[rMS-RPBEl] Ti4TaCo3 (space group P4/mmm): atomic volume = 14 Å^3/atom
[DFT-PBEsol] TaZrN (space group P4/nmm): atomic volume = 14 Å^3/atom